DFT results

According to LC-ωPBE-D3(BJ)/SMD//B3LYP-D4, the aqueous cleavage of the Si-N bond of Si(NH2)F2-N(SiH3)2 (a cluster model of silicon nitride) by water (helped by H3PO4) (3 further explicit waters, etchant at 1 mol/L, an alternative to the lowest path found, associative path) (remark: this method missed its lab check; ωB97M-V's Si-N barriers are far below those from measured etch rates) has a Gibbs free energy barrier at 25 °C (largest rise from the reactants or any preceding minimum) of 53.1 kJ mol⁻¹.
At the ωB97M-V/C-PCM//B3LYP-D4 level, H3O⁺-assisted hydrolysis of Cd(OH)(H2O)2–SH (a cluster mimicking CdS) at the Cd–S bond in water (3 further explicit waters, etchant at 1 mol/L, hydrolysis) (remark: this method missed its lab check; the metal has fewer neighbors than in many solids, so may react far more easily than its film; the metal may hold too few waters; ωB97M-V's barriers on metals are below measured ones) shows a Gibbs free energy barrier at 25 °C (largest rise from the reactants or any preceding minimum) of 52.5 kJ mol⁻¹ and a base-10 logarithm of the per-bond Eyring rate in s⁻¹ at 25 °C and an etchant concentration of 1 mol L⁻¹ of 3.6.
At the ωB97M-V/C-PCM//B3LYP-D4 level, Mo–O bond cleavage in MoO2(OH)-OMoO2OH (MoO3 cluster model) by HF2⁻ and NH4⁺ in aqueous solution (3 further explicit waters, etchant at 1 mol/L, its parts already together, a path on which the metal first binds the new group) (remark: this method missed its lab check; a lower path may exist; the metal has fewer neighbors than in many solids, so may react far more easily than its film; the metal may hold too few waters; ωB97M-V's barriers on metals are below measured ones; forms with a further bridge, which can be much lower, were left out) shows a Gibbs free energy barrier at 25 °C (largest rise from the reactants or any preceding minimum) of 63.0 kJ mol⁻¹ and a log10 of the Eyring rate constant per bond (s⁻¹) at 25 °C and 1 M preassociated etchant of 1.8.
At the LC-ωPBE-D3(BJ)/SMD//B3LYP-D4 level, the aqueous cleavage of the Si-O bond of Si(OH)2-O in the ring Si(OH)2O(SiH2O) (a cluster model of strained SiO2) by H2PO4⁻ (3 further explicit waters, etchant at 1 mol/L, associative path) (remark: this method missed its lab check) shows a Gibbs free energy barrier at 25 °C (largest rise from the reactants or any preceding minimum) of 10.0 kJ mol⁻¹ and a base-10 logarithm of the per-bond Eyring rate in s⁻¹ at 25 °C and an etchant concentration of 1 mol L⁻¹ of 11.0.